| crystal | symmetry | system | method | remark | result |
|---|---|---|---|---|---|
| La2Si2O7 | C2/m | Zr on La's site | hybrid DFT (HSE06) | - | donor level (0/1+) above E_v 5.22 eV; donor level (0/1+) below E_c 1.00 eV; acceptor level (1-/0) above E_v 6.22 eV; acceptor level (1-/0) below E_c 0.01 eV |
| triclinic Ga7InO12 | P-1 | Si_Ga, Wyckoff site 2i, x = 0.42, y = 0.41, z = 0.79 | hybrid DFT (HSE06) | - | donor level (0/1+) above E_v 3.91 eV; donor level (0/1+) below E_c 0.03 eV |
| defect chalcopyrite zinc selenogallate | - | Ga_Zn | hybrid DFT (HSE06) | - | donor level (0/1+) above E_v 2.49 eV; donor level (0/1+) below E_c 0.03 eV |
| CdZn4S5 | P3m1 | interstitial S | r2SCAN with HSE06 band edges | further charges may be stable | transition level (2-/0) above E_v 2.33 eV; transition level (2-/0) below E_c 0.23 eV |
| tetragonal BeAg2GeS4 | I-4 | S_Ge | r2SCAN with HSE06 band edges | - | double donor level (1+/2+) above E_v 0.17 eV; double donor level (1+/2+) below E_c 2.49 eV; donor level (0/1+) above E_v 0.96 eV; donor level (0/1+) below E_c 1.70 eV; acceptor level (1-/0) above E_v 1.31 eV; acceptor level (1-/0) below E_c 1.35 eV |
| tetragonal Ag2SrBaTe2F2 | P4mm | V_Te, 1a site at (0, 0, 0.81) | DD-RSH-CAM | further charges may be stable | transition level (0/2+) above E_v 1.02 eV; transition level (0/2+) below E_c 1.85 eV; acceptor level (1-/0) above E_v 2.44 eV; acceptor level (1-/0) below E_c 0.42 eV; double acceptor level (2-/1-) above E_v 2.68 eV; double acceptor level (2-/1-) below E_c 0.19 eV |
| Mg2GaSbN4 | Pmn21 | C on N's site, site 4b at 0.25 0.18 0.61 | DD-RSH-CAM | - | acceptor level (1-/0) above E_v 2.27 eV; acceptor level (1-/0) below E_c 0.96 eV |
| hexagonal yttrium trifluoride (YF3) | P63/m | Y_i | DD-RSH-CAM | - | triple donor level (2+/3+) above E_v 10.64 eV; triple donor level (2+/3+) below E_c 3.65 eV; transition level (0/2+) above E_v 11.03 eV; transition level (0/2+) below E_c 3.25 eV; triple acceptor level (3-/2-) above E_v 12.33 eV; triple acceptor level (3-/2-) below E_c 1.96 eV |